DFT-HSE06 predicts that HfCs$_{2}$Br$_{5}$I (I4mm, tetragonal) (under biaxial strain of +1% in the (110) plane) has an out-of-plane strain normal to (110) of -0.897 %.

DFT-PBEsol predicts that Cr3Hf2Ta3C8 (P2/m) has a V/N of 10 Å3/atom.

WC gives MnPb$_{4}$Se$_{2}$Te$_{3}$ (I4mm, tetragonal) (under biaxial strain of -1.2% in the (001) plane) (remark: not the ground state) a total magnetic moment per atom of 0.5 μB/atom.

DFT-PBEsol predicts that Al$_{2}$Co$_{3}$ (R-3m, rhombohedral) (under uniaxial strain of +0.8% in the [0001] direction) has a D(E) averaged from about 0.2 eV below to about 0.2 eV above E$_{F}$ of 1.103 states/eV per atom, a spin polarization ratio near the Fermi energy of -68.18 %, a largest local magnetic moment (spin contribution) of 0.904 μ_B, an elastic strain energy of 0.603 meV/atom and a σ$_{uniaxial}$ (tensile > 0) of 2.109 GPa.

rVV10 gives α-oxygen (-4.5% (100) biaxial strain, out-of-plane dimension fixed) a total magnetic moment per atom of 1.0 μB/atom.

optB88-vdW gives Y5ScNi2Zn4 (C2/m) (+3% biaxial strain in the (001) plane, other dimensions held) a computed band gap of 0.0 eV.

DFT-PBEsol predicts that Zn$_{3}$Cu$_{2}$Pt$_{3}$ (Immm, orthorhombic) has a V/N of 13 Å3/atom.

DFT-HSE06 predicts that GaLiK$_{2}$F$_{6}$ (Fm-3m, cubic) (pressure: 7.5 GPa) has a computed band gap of 9.5 eV.